Computed values

Crystal, Symmetry, Case, Theory, Remark, net spin within the atom's Voronoi cell [electrons]
diamond cubic Si, Fd-3m, "interstitial Tc, charge 0, spin 1/2, about D2d symmetry, nucleus: Si with 4 Si at 2.35 to 2.36 Å, 4.52 Å from the atom with the most spin, mean of 8 alike", r2SCAN on HSE06 geometries, sensitive to the k-mesh, 0.007